| Compound | Space group | Functional | Net magnetic moment [μB/atom] |
|---|---|---|---|
| TiRuAs (titanium ruthenium arsenide) | P6̄2m | r2SCAN+rVV10 | 0.00 |
| ordered Na₀.₅Li₀.₅CuH₂ | I4̄2m | DFT-HSE06 | 0.00 |
| HfRhSi | P-62m | DFT-PBEsol | 0.00 |
| Co3RuN4 | P-43m | DFT-r2SCAN | 0.10 |